formula  space group  functional  Hill-averaged shear modulus G$_H$ [GPa]  polycrystalline Young's modulus (Hill) [GPa]  C11 [GPa]  C12 [GPa]  C13 [GPa]  C33 [GPa]
NbCrP  P-62m  MACE-MPA-0 (machine-learned potential)  108.7  287.0  414.6  174.6  225.2  324.1